Calculated properties

According to DFT-LDA, Cu on the Pt site (6-fold site) in LaPt5 in P6/mmm (10% Cu substitution) has a DOS near E_F (about ±0.4 eV) of 0.676 states/eV per atom.
At the DFT (PBE) level, Hf on the vanadium site in calcite-type VBO3 (1-in-8 replacement) shows a DOS near E_F (about ±0.4 eV) of 0.381 states/eV per atom, a spin polarization around the Fermi energy of 100 %, a net spin magnetic moment per cell of 15 μ_B and a maximum local spin moment of 2.045 μ_B.